Simulation summary

With N12, we obtain for neutral In on the Rh site (InRh) (site 1 of 3) in Ga3InRh4Ca2 (P-4m2, no. 115) (vs. pure elements, 30 atoms/cell) (remark: doubtful: it includes the strain energy of another functional's geometry) a defect formation enthalpy ΔH_f of 1.6 eV.
Calculations on a neutral Ga vacancy (VGa) (site 1 of 4) in Ga4TeS3 (P3m1, no. 156) (vs. pure elements, 32 atoms/cell) with LDA (remark: doubtful: it includes the strain energy of another functional's geometry) yield a defect formation enthalpy ΔH_f of 3.0 eV.